{"formula": "monoclinic CsH6KO10STe", "sg": "P2_1/c, monoclinic", "xc": "r2SCAN meta-GGA", "quadrupole coupling size (S) [MHz]": 0.986, "highest NQR line (S) [MHz]": 0.559}
{"formula": "tetragonal Ni6Pd2Pt", "sg": "P4_2/mnm, tetragonal", "xc": "r2SCAN meta-GGA", "volume [Å³ per atom]": 12.2}